Simulation summary

| Formula | Space group | Case | Theory | Remark | Quadrupole coupling eQVzz/h of ⁴⁷Ti [MHz] |
|---|---|---|---|---|---|
| monoclinic HfO$_2$ | P2$_1$/c | substitutional Ti impurity at the Hf site next to a substitutional N impurity at the O site, charge +2, spin 1/2, on the O site with 3 Hf at a mean 2.08 Å, about C1 symmetry, nucleus: Ti with 6 O at 1.92 to 2.26 Å and 1 N at 2.01 Å, part of the defect, 2.01 Å from the atom with the most spin | PBEsol on HSE06 geometries | not checked against measurements | -39.6 |
| rutile (TiO$_2$) | - | substitutional Ta impurity at the Ti site, charge 0, spin 1/2, about C2v symmetry, nucleus: Ti with 6 O at 1.92 to 2.00 Å, 3.56 Å from the atom with the most spin, mean of 2 alike | r²SCAN on HSE06 geometries | not checked against measurements; the defect's images may have set the spin's place | -13.5 |